Simulation summary

At the DFT-HSE06 level, BaGa2B2O7 (R32) shows a length of lattice vector a of 5.033 Å, a c-axis lattice parameter of 25.71 Å, a mass per unit volume of 3.625 g/cm3 and an average nearest-neighbor distance of 1.576 Å.

At the DFT-HSE06 level, Cd2Hg2Te3S (P1) (-1% uniaxial strain along [001]) shows a length of lattice vector a of 6.422 Å, a lattice constant b of 6.343 Å, a c-axis lattice parameter of 7.838 Å, a mass per unit volume of 6.614 g/cm3, an average nearest-neighbor distance of 2.676 Å and a minimum distance from Te to its nearest neighbors of 2.810 Å.

At the DFT-r2SCAN level, ordered Sn₀.₇₅Ge₀.₂₅Te (P2/c) (+1.5% uniaxial strain along [001]) shows a length of lattice vector a of 7.669 Å, a lattice constant b of 8.962 Å, a c-axis lattice parameter of 7.798 Å, a mass per unit volume of 6.176 g/cm3, an average nearest-neighbor distance of 2.994 Å and a minimum distance from Sn to its nearest neighbors of 3.053 Å.

At the HSE06+D3 level, C1 S2 (P4₂/mnm) (at 0.5 GPa) shows a length of lattice vector a of 5.218 Å, a c-axis lattice parameter of 6.086 Å, a mass per unit volume of 1.526 g/cm3, an average nearest-neighbor distance of 1.540 Å, a minimum distance from C to its nearest neighbors of 1.540 Å and a maximum distance from C to its first-shell neighbors of 1.540 Å. In the lab, C1 S2 (phase not stated) at ambient pressure shows a density of 1.5539 g/cm³ (157.5 K).

According to DFT-r2SCAN, Ga2 La3 Ni4 (C2/m) (-0.8% biaxial strain in the (100) plane) has a length of lattice vector a of 10.37 Å, a lattice constant b of 4.184 Å, a c-axis lattice parameter of 8.144 Å, a mass per unit volume of 7.506 g/cm3, an average nearest-neighbor distance of 2.585 Å and a minimum distance from Ni to its nearest neighbors of 2.420 Å.

According to DFT-HSE06, Ga1 I4 Na3 (I4/mmm) (+3% uniaxial strain along [110]) has a length of lattice vector a of 6.596 Å, a c-axis lattice parameter of 13.04 Å, a mass per unit volume of 3.787 g/cm3, an average nearest-neighbor distance of 3.243 Å, a minimum distance from Na to its nearest neighbors of 3.202 Å and a maximum distance from Na to its first-shell neighbors of 3.298 Å.

According to DFT-HSE06, rocksalt SrO (Fm3̄m) has a length of lattice vector a of 5.166 Å, a mass per unit volume of 4.992 g/cm3, an average nearest-neighbor distance of 2.583 Å, a minimum distance from O to its nearest neighbors of 2.583 Å and a maximum distance from O to its first-shell neighbors of 2.583 Å. In the lab, SrO (Fm-3m) shows a = 5.14 Å and a density of 5.009 g/cm³ (rock salt, 298 K, X-ray density).

At the DFT-HSE06 level, Mg2SnCdSe4 (C2/m) shows a length of lattice vector a of 13.39 Å, a lattice constant b of 4.005 Å, a c-axis lattice parameter of 6.908 Å, a mass per unit volume of 5.420 g/cm3, an average nearest-neighbor distance of 2.780 Å and an angle between the a and c axes of the conventional cell of 99.89 °.

According to DFT-r2SCAN, As4 Ga3 In4 Sb3 (R3m) (at 6 GPa) has a length of lattice vector a of 4.204 Å, a c-axis lattice parameter of 72.05 Å, a mass per unit volume of 6.024 g/cm3, an average nearest-neighbor distance of 2.496 Å, a minimum distance from Sb to its nearest neighbors of 2.575 Å and a maximum distance from Sb to its first-shell neighbors of 2.748 Å.

At the DFT-PBEsol level, Te1 Zn1 (P6₃/mmc) (at 2 GPa) shows a length of lattice vector a of 4.448 Å, a c-axis lattice parameter of 6.250 Å, a mass per unit volume of 5.984 g/cm3, an average nearest-neighbor distance of 2.568 Å, a minimum distance from Te to its nearest neighbors of 2.568 Å and a maximum distance from Te to its first-shell neighbors of 2.568 Å. When Te1 Zn1 (cubic, F-43m) at ambient pressure is measured, the density is 5.51 g/cm³ (298 K).

At the r2SCAN+D3(BJ) level, Ta5S8 (C2/m) shows a length of lattice vector a of 25.41 Å, a lattice constant b of 3.253 Å, a c-axis lattice parameter of 5.745 Å, a mass per unit volume of 8.305 g/cm3, an average nearest-neighbor distance of 2.448 Å and an angle between the a and c axes of the conventional cell of 102.1 °.

According to DFT-r2SCAN, Ti3MoCu3 (R3m) (at 4.5 GPa) has a length of lattice vector a of 2.747 Å, a c-axis lattice parameter of 45.81 Å, a mass per unit volume of 7.158 g/cm3, an average nearest-neighbor distance of 2.610 Å, a minimum distance from Cu to its nearest neighbors of 2.482 Å and a maximum distance from Cu to its first-shell neighbors of 2.747 Å.

According to DFT-r2SCAN, Ge2 Ni3 Ru3 Si2 (Cm) has a length of lattice vector a of 12.40 Å, a lattice constant b of 3.837 Å, a c-axis lattice parameter of 6.922 Å, a mass per unit volume of 8.236 g/cm3, an average nearest-neighbor distance of 2.357 Å and an angle between the a and c axes of the conventional cell of 123.5 °.

At the DFT-r2SCAN level, Rh6PdCu (C2/m) (+0.75% biaxial strain in the (001) plane) shows a length of lattice vector a of 8.544 Å, a lattice constant b of 11.47 Å, a c-axis lattice parameter of 7.536 Å, a mass per unit volume of 11.89 g/cm3, an average nearest-neighbor distance of 2.648 Å and a minimum distance from Pd to its nearest neighbors of 2.680 Å.

According to DFT-r2SCAN, Si6 Ta1 V2 (C222) (at 5 GPa) has a length of lattice vector a of 4.611 Å, a lattice constant b of 7.916 Å, a c-axis lattice parameter of 6.358 Å, a mass per unit volume of 6.458 g/cm3, an average nearest-neighbor distance of 2.469 Å and a minimum distance from Ta to its nearest neighbors of 2.566 Å.

According to DFT-PBEsol, Co2 Fe3 Mn2 Pt1 (C2/m) has a length of lattice vector a of 8.148 Å, a lattice constant b of 5.746 Å, a c-axis lattice parameter of 5.769 Å, a mass per unit volume of 10.25 g/cm3, an average nearest-neighbor distance of 2.492 Å and an angle between the a and c axes of the conventional cell of 134.9 °.

According to DFT-r2SCAN, S1 Zn1 (P6₃mc) (+2% biaxial strain in the (0001) plane) has a length of lattice vector a of 3.886 Å, a c-axis lattice parameter of 43.05 Å, a mass per unit volume of 4.024 g/cm3, an average nearest-neighbor distance of 2.338 Å, a minimum distance from Zn to its nearest neighbors of 2.337 Å and a maximum distance from Zn to its first-shell neighbors of 2.364 Å. When unstrained S1 Zn1 (wurtzite, P63mc) is measured, the density is 4.11 g/cm³ (300 K).

According to DFT-HSE06, SrAuO2 (C2/m) (-0.5% uniaxial strain along [010]) has a length of lattice vector a of 7.096 Å, a lattice constant b of 9.822 Å, a c-axis lattice parameter of 3.642 Å, a mass per unit volume of 8.285 g/cm3, an average nearest-neighbor distance of 2.157 Å and a minimum distance from Sr to its nearest neighbors of 2.579 Å.

At the DFT-PBEsol level, RuGe (C2/m) (-1% uniaxial strain along [001]) shows a length of lattice vector a of 11.68 Å, a lattice constant b of 3.860 Å, a c-axis lattice parameter of 5.492 Å, a mass per unit volume of 9.594 g/cm3, an average nearest-neighbor distance of 2.506 Å and a minimum distance from Ru to its nearest neighbors of 2.477 Å.

At the DFT-r2SCAN level, In5 N2 Sb3 (Imm2) (+0.8% uniaxial strain along [010]) shows a length of lattice vector a of 3.482 Å, a lattice constant b of 24.73 Å, a c-axis lattice parameter of 5.491 Å, a mass per unit volume of 6.795 g/cm3, an average nearest-neighbor distance of 2.491 Å and a minimum distance from N to its nearest neighbors of 2.133 Å.

At the r2SCAN+D3(BJ) level, VW3Se8 (Pmm2) (-0.5% biaxial strain in the (010) plane) shows a length of lattice vector a of 3.286 Å, a lattice constant b of 12.92 Å, a c-axis lattice parameter of 5.702 Å, a mass per unit volume of 8.464 g/cm3, an average nearest-neighbor distance of 2.506 Å and a minimum distance from Se to its nearest neighbors of 2.469 Å.

At the DFT-r2SCAN level, B2 Ni2 Y1 (Fddd) (-2% uniaxial strain along [001]) shows a length of lattice vector a of 5.875 Å, a lattice constant b of 9.112 Å, a c-axis lattice parameter of 9.107 Å, a mass per unit volume of 6.211 g/cm3, an average nearest-neighbor distance of 2.099 Å and a minimum distance from Y to its nearest neighbors of 2.784 Å.

At the HSE06+D3 level, C22H18B2 (P21/c) shows a length of lattice vector a of 4.021 Å, a lattice constant b of 10.22 Å, a c-axis lattice parameter of 19.04 Å, a mass per unit volume of 1.291 g/cm3, an average nearest-neighbor distance of 1.167 Å and an angle between the a and c axes of the conventional cell of 91.85 °.

At the DFT-r2SCAN level, LaHfNO2 (Pmma) shows a length of lattice vector a of 5.924 Å, a lattice constant b of 3.973 Å, a c-axis lattice parameter of 5.948 Å, a mass per unit volume of 8.621 g/cm3, an average nearest-neighbor distance of 2.149 Å and a minimum distance from N to its nearest neighbors of 2.048 Å.